1. hydroxylated α-cristobalite SiO2(101) (4.9 OH/nm², single silanols), etch step (*O)3SiBr + HF(g) + H2O(g) → (*O)3SiF + HBr(g) + H2O(g) (HF replacing Br, with H2O as the proton's relay), 1.63 nm² supercell: HSE06-D3(BJ)//r2SCAN+rVV10 with a CCSD(T) cluster correction (remark: not checked against measurements) co-adsorption energy of both molecules before reaction (negative if bound) -1.20 eV, reaction energy (from the separated reactants to the separated products) -0.56 eV, reaction energy (from the separated reactants to the adsorbed products, before desorption) -1.18 eV, desorption energy of both gaseous products 0.62 eV